DFT results

crystal & symmetry & system & functional & remark & result \\
\hline
zirconium cobalt phosphide (ZrCo$_{2}$P$_{2}$) & P$\bar{3}$m1 & +3% uniaxial strain along [11-20] & DFT-PBEsol & - & mean density of states in a window of roughly ±0.2 eV centred on E$_{F}$ 0.824 states/eV per atom; total energy per atom referenced to zero strain 7.429 meV per atom; uniaxial stress (tension positive) 5.960 GPa \\
Ba3In2Zn & P4/mmm & - & AM05 & doubtful & mean density of states in a window of roughly ±0.2 eV centred on E$_{F}$ 0.768 states/eV per atom \\
yttrium iron gallium carbide (YFe$_{2}$Ga$_{2}$C) & P4/mmm & -1.5% biaxial strain in the (001) plane & SOGGA & - & mean density of states in a window of roughly ±0.2 eV centred on E$_{F}$ 0.574 states/eV per atom; total energy per atom referenced to zero strain 8.190 meV per atom; mean in-plane normal stress in the tension-positive convention -6.920 GPa \\
AuCoTe2 & P63/mmc & - & DFT-PBEsol & doubtful & mean density of states in a window of roughly ±0.2 eV centred on E$_{F}$ 0.547 states/eV per atom \\
Sb$_{4}$BNAs$_{4}$ & I$\bar{4}$ & - & r2SCAN+rVV10 & - & mean density of states in a window of roughly ±0.2 eV centred on E$_{F}$ 0.033 states/eV per atom \\
Pb$_{4}$PBiO & I4mm & - & optB86b-vdW & - & mean density of states in a window of roughly ±0.2 eV centred on E$_{F}$ 0.198 states/eV per atom \\
Zr$_{2}$AgAl intermetallic & P4/mmm & - & DFT-HSE06 & - & mean density of states in a window of roughly ±0.2 eV centred on E$_{F}$ 0.639 states/eV per atom; mean carrier speed at the Fermi energy 4.088 10⁵ m/s; polycrystalline shear modulus in the Voigt-Reuss-Hill approximation 39.24 GPa; E$_{VRH}$ 105.1 GPa; elastic stiffness c11 125.9 GPa; elastic stiffness c12 100.9 GPa \\
Sc$_{3}$Zn$_{2}$Ga intermetallic & P$\bar{3}$m1 & -0.8% biaxial strain in the (0001) plane & DFT-PBEsol & - & mean density of states in a window of roughly ±0.2 eV centred on E$_{F}$ 0.791 states/eV per atom; total energy per atom referenced to zero strain 1.594 meV per atom; mean in-plane normal stress in the tension-positive convention -1.766 GPa \\
Ta2Ir & I4/mcm & - & SCAN & - & mean density of states in a window of roughly ±0.2 eV centred on E$_{F}$ 0.882 states/eV per atom \\
V$_{3}$Al$_{4}$ intermetallic & Immm & - & DFT-r2SCAN & - & mean density of states in a window of roughly ±0.2 eV centred on E$_{F}$ 0.744 states/eV per atom \\
NbVRu2 & P4/mmm & - & DFT-HSE06 & - & mean density of states in a window of roughly ±0.2 eV centred on E$_{F}$ 1.109 states/eV per atom; mean carrier speed at the Fermi energy 4.291 10⁵ m/s \\
cobalt palladium zinc nitride (CoPdZn$_{2}$N) & P4/mmm & - & WC & - & mean density of states in a window of roughly ±0.2 eV centred on E$_{F}$ 0.550 states/eV per atom \\
zirconium gold tin carbide (Zr$_{4}$AuSnC$_{2}$) & P$\bar{6}$m2 & - & DFT-PBEsol & doubtful: the average over energy may be far from the value at the Fermi level itself, and can even change the other way & mean density of states in a window of roughly ±0.2 eV centred on E$_{F}$ 0.597 states/eV per atom \\
Ga$_{3}$NAs$_{2}$ & P3m1 & - & mBEEF & - & mean density of states in a window of roughly ±0.2 eV centred on E$_{F}$ 0.080 states/eV per atom \\
NbVAl$_{6}$ intermetallic & P4/mmm & - & DFT (LDA) & - & mean density of states in a window of roughly ±0.2 eV centred on E$_{F}$ 0.201 states/eV per atom \\
MgCu$_{2}$Cd intermetallic & Fm$\bar{3}$m & - & DFT-HSE06 & - & mean density of states in a window of roughly ±0.2 eV centred on E$_{F}$ 0.233 states/eV per atom; mean carrier speed at the Fermi energy 14.89 10⁵ m/s \\
zirconium copper arsenide (Zr$_{2}$CuAs$_{4}$) & P$\bar{4}$m2 & - & DFT-PBEsol & - & mean density of states in a window of roughly ±0.2 eV centred on E$_{F}$ 0.252 states/eV per atom; polycrystalline shear modulus in the Voigt-Reuss-Hill approximation 56.71 GPa; E$_{VRH}$ 147.1 GPa; elastic stiffness c11 201.7 GPa; elastic stiffness c12 93.08 GPa; elastic stiffness c13 93.60 GPa \\
Al$_{2}$Ga$_{2}$Cd$_{3}$ZnCa$_{2}$ & C2 & +0.75% shear strain between [001] and [010] & DFT-PBEsol & - & mean density of states in a window of roughly ±0.2 eV centred on E$_{F}$ 0.330 states/eV per atom; total energy per atom referenced to zero strain 0.106 meV per atom; tangential stress 0.230 GPa \\
HfPtPd$_{2}$ intermetallic & P4/mmm & - & DFT-r2SCAN & - & mean density of states in a window of roughly ±0.2 eV centred on E$_{F}$ 0.170 states/eV per atom; mean carrier speed at the Fermi energy 3.707 10⁵ m/s; ħω_p (directional average) 2.526 eV; intraband plasma frequency ω$_{p}$ (E ∥ ab) 2.512 eV; c-axis unscreened plasma energy 2.552 eV; (ρλ)_avg over directions 58.63 10⁻¹⁶ Ω m² \\
Ta$_{2}$VMo$_{2}$ intermetallic & R$\bar{3}$m & - & DFT-HSE06 & - & mean density of states in a window of roughly ±0.2 eV centred on E$_{F}$ 0.622 states/eV per atom; polycrystalline shear modulus in the Voigt-Reuss-Hill approximation 74.17 GPa; E$_{VRH}$ 201.1 GPa; elastic stiffness c11 326.4 GPa; elastic stiffness c12 190.1 GPa; elastic stiffness c13 193.3 GPa \\
In4Sn & C2/m & -1.5% biaxial strain in the (001) plane & DFT-PBEsol & - & mean density of states in a window of roughly ±0.2 eV centred on E$_{F}$ 0.435 states/eV per atom; mean in-plane normal stress in the tension-positive convention -1.440 GPa \\
bismuth aluminum oxide (Bi$_{3}$AlO) & Pm$\bar{3}$m & - & DFT (LDA) & - & mean density of states in a window of roughly ±0.2 eV centred on E$_{F}$ 0.611 states/eV per atom; elastic stiffness c11 109.6 GPa; elastic stiffness c12 49.22 GPa; elastic stiffness c44 -7.73 GPa \\
HfCu & Pmma & on the lattice of HfPd & WC & - & mean density of states in a window of roughly ±0.2 eV centred on E$_{F}$ 1.248 states/eV per atom; mean carrier speed at the Fermi energy 2.331 10⁵ m/s \\
AgZrRuRh intermetallic & F$\bar{4}$3m & - & r2SCAN-L & - & mean density of states in a window of roughly ±0.2 eV centred on E$_{F}$ 1.107 states/eV per atom; mean carrier speed at the Fermi energy 2.598 10⁵ m/s \\